DFT results

| Compound | Space group | Case | Method | Remark | E_form [eV] |
|---|---|---|---|---|---|
| Ga5InSc6 | #71 | neutral scandium on the gallium site (site 1 of 3), 24-atom supercell, elemental reference states | r2SCAN | - | 0.82 |
| GeSi6C | Amm2 | neutral Si vacancy (next to 1 C), 64-atom cell, from the pure elements | r2SCAN | - | 2.12 |
| Ba2BiTaO6 | R-3 | neutral O vacancy, 40-atom cell, from the pure elements | r2SCAN+D3(BJ)-ATM | doubtful: it includes the strain energy of another functional's geometry | 4.55 |
| MnAu12Ag3 | P4/mmm | neutral Mn-on-Au antisite (site 3 of 5), 32-atom cell, from the pure elements | r2SCAN+rVV10 | doubtful: it includes the strain energy of another functional's geometry | -0.52 |
| Ag4PdSr | #187 | neutral strontium vacancy, 36-atom supercell, elemental reference states | HSE06 | doubtful: it includes the strain energy of another functional's geometry | 2.97 |
| Al2Ga4PAs5 | #146 | neutral gallium on the phosphorus site, 48-atom supercell, elemental reference states | LDA | doubtful: it includes the strain energy of another functional's geometry | 2.23 |
| RhKCs2Cl6 | #225 | neutral cesium on the potassium site, 40-atom supercell, elemental reference states | HSE06 | doubtful: it includes the strain energy of another functional's geometry | 0.58 |
| Hf2Sn2S5Se3 | P3m1 | neutral Hf interstitial, 48-atom cell, from the pure elements | r2SCAN+D3(BJ)-ATM | doubtful | -1.11 |
| WTiSi | #62 | neutral silicon on the tungsten site, 24-atom supercell, elemental reference states | r2SCAN+SOC | - | 1.20 |
| Al12Sr | #139 | neutral aluminum vacancy (site 3 of 3), 52-atom simulation cell, Al-rich chemical potentials | PBEsol | - | 0.58 |
| VAg2KO4 | #121 | neutral vanadium on the silver site, 32-atom supercell, elemental reference states | OFR2 | doubtful: it includes the strain energy of another functional's geometry | -1.31 |
| W3TaSSe7 | #8 | neutral selenium vacancy (site 3 of 7), 24-atom supercell, elemental reference states | rev-vdW-DF2 | doubtful: it includes the strain energy of another functional's geometry | 2.47 |
| AlIn3P2As2 | #5 | neutral native indium interstitial, 32-atom supercell, elemental reference states | HSE06 | doubtful: it includes the strain energy of another functional's geometry | 4.22 |
| Ti3N | #167 | neutral native titanium interstitial, 32-atom simulation cell, Ti-rich chemical potentials | PET-MAD-S 1.6 (machine-learned potential) | - | 4.24 |
| Al3GaSb4 | #121 | neutral antimony on the gallium site, 32-atom supercell, elemental reference states | PBEsol | doubtful | 1.45 |
| ZnIr4Ca2P3 | #115 | neutral iridium vacancy (site 3 of 3), 30-atom supercell, elemental reference states | r2SCAN | - | 0.16 |
| Ge2SnF8 | - | neutral fluorine vacancy (site 1 of 3) in a sheet, 33-atom supercell, elemental reference states | r2SCAN | - | 4.33 |
| Al6GaP6As | #160 | neutral arsenic on the phosphorus site (site 6 of 6), 42-atom supercell, elemental reference states | HSE06 | doubtful: it includes the strain energy of another functional's geometry | 0.25 |
| Ti3ZrC2 | #164 | neutral zirconium on the titanium site, 36-atom supercell, elemental reference states | HSE06 | doubtful: it includes the strain energy of another functional's geometry | 0.19 |
| Y4GeSnSe2 | #119 | neutral germanium vacancy, 32-atom supercell, elemental reference states | PET-OMat-S (machine-learned potential) | - | 2.46 |
| GeSi4C4Sn | #82 | neutral silicon on the tin site, 40-atom supercell, elemental reference states | rVV10 | doubtful: it includes the strain energy of another functional's geometry | -1.35 |
| Au14MnGe | #38 | neutral gold vacancy (site 6 of 7), 32-atom supercell, elemental reference states | r2SCAN | - | 0.48 |
| Al6Ag | #166 | neutral aluminum vacancy (site 3 of 3), 28-atom simulation cell, Ag-rich chemical potentials | PBEsol | doubtful | 0.90 |
| Ta10Ge5Si | #22 | neutral tantalum vacancy (11-fold site), 32-atom supercell, elemental reference states | HSE06 | doubtful: it includes the strain energy of another functional's geometry | 2.70 |